Calculated properties

compound & space group & case & functional & remark & result & lab value \\
\hline
Hf3ScC2S2 & P3m1 & - & r2SCAN+SOC & - & density of states within about 0.2 eV of the Fermi energy 0.323 states/eV per atom & - \\
Ba2PtO4 & Pbam & - & r²SCAN & - & cell volume per atom 16.2 A^3/atom & - \\
La2Ag2SiAl & P3m1 & - & HSE03 & - & density of states within about 0.2 eV of the Fermi energy 0.517 states/eV per atom & - \\
CuZn2GaTe4 & I-42m & on the lattice of CuCd2GaTe4 & r2SCAN0 & - & calculated minimum direct band gap 2.022 eV & - \\
Ag3AlTi4 & I4/mmm & - & r²SCAN & - & volumetric mass density 6.771 g/cm^3; avg. NN distance rNN 2.814 Å; unit-cell parameter a 5.628 Å; c 8.395 Å; mean interatomic distance between aluminum and its 12 nearest neighbouring atoms 2.866 Å; mean interatomic distance between silver and its 12 nearest neighbouring atoms 2.866 Å & - \\
Ba2GeO4 & I4/mmm & - & PBEsol & - & frequency of the lowest Γ-point optical mode (negative values denote imaginary frequencies) 102.3 cm-1; average electronic part of the relative permittivity 4.567; isotropically averaged refractive index n(λ → ∞) 2.137; optical birefringence (extraordinary minus ordinary) -0.024 & Ba2GeO4 (orthorhombic, Pnma): refractive index = 1.87 (at 589 nm, greatest principal value) \\
Ir2CdAl & P4/mmm & on the lattice of Ir2ZnAl & HSE06 & - & frequency of the lowest Γ-point optical mode (negative values denote imaginary frequencies) 129.8 cm-1 & - \\
AlAgZr & P-6m2 & -1.5% uniaxial strain along [0001] & BLYP & without LO-TO splitting & maximum zone-center phonon frequency (no LO-TO splitting) 275 cm-1 & - \\